First-principles data

Formula  Space group  System  Functional  Work function Φ [eV]
(101) V$_{2}$Mn$_{5}$Co$_{2}$Al$_{3}$ surface  Immm  -  DFT-r2SCAN  3.81
(110) Fe$_{2}$Rh surface  I4/mmm  -  DFT-r2SCAN  4.67
(10$\bar{1}$2) ZrPt$_{3}$ surface  P6$_{3}$/mmc  -  r2SCAN+rVV10  4.64
(111) CaPb$_{5}$ surface  Cmmm  -  DFT-r2SCAN  3.62
(130) K$_{6}$AlAs$_{2}$ surface  Ibam  -  DFT-r2SCAN  2.46
(01$\bar{1}$2) ZrNb$_{2}$C$_{3}$ surface  P$\bar{3}$m1  -  DFT-r2SCAN  3.46
(211) Rh$_{4}$ZnAl$_{3}$ surface  Im$\bar{3}$m  -  DFT-r2SCAN  4.53
(132) Mn$_{6}$Co$_{5}$Ge surface  Cmmm  -  DFT-r2SCAN  4.36
(310) Ca$_{4}$Ti$_{5}$N$_{9}$ surface  C2/m  -  DFT-r2SCAN  2.18
(110) Co$_{7}$Ge surface  Fm$\bar{3}$m  -  DFT-r2SCAN  4.54
CdIn  P63/mmc  (11-20) surface  r2SCAN+rVV10  3.92
(0001) MgBeBN surface  P$\bar{3}$m1  -  DFT-r2SCAN  2.87
(012) Hf$_{3}$ON surface  Fddd  -  DFT-PBEsol  3.20
(10$\bar{1}$1) Ni$_{3}$BeSi$_{4}$ surface  R$\bar{3}$m  no spin  DFT-r2SCAN  4.76
(001) IrTe$_{3}$ surface  Pnnm  -  r2SCAN+rVV10  4.78
(0001) Pt$_{3}$Ga$_{2}$ surface  R$\bar{3}$m  -  DFT-r2SCAN  4.89
(10$\bar{1}$) ReOsGaAl$_{2}$Si surface  C2  -  DFT-r2SCAN  4.56
KBaNb2O6(211) surface  Fm-3m  -  DFT-r2SCAN  3.08
(100) BiRuTe surface  P2$_{1}$/c  -  r2SCAN+rVV10  4.48
HoAu  Cmcm  (111) surface  DFT-r2SCAN  3.44
(102) alpha-Zr$_{5}$Si$_{4}$ surface  -  -  DFT-r2SCAN  3.81
(01$\bar{1}$2) Nb$_{3}$C$_{2}$N surface  P$\bar{3}$m1  -  DFT-r2SCAN  3.53
(110) BiScSe surface  P4/nmm  -  r2SCAN+rVV10  3.85
(021) Zr$_{3}$CdO surface  Cmcm  -  DFT-r2SCAN  4.08